Simulation summary

- Fe15Mn2Sc2 [R-3m, #166]: DFT-r2SCAN Fe–Fe nearest-neighbor distance 2.42 Å, Mn–Mn nearest-neighbor distance 2.56 Å, minimum Sc–Mn interatomic distance 2.94 Å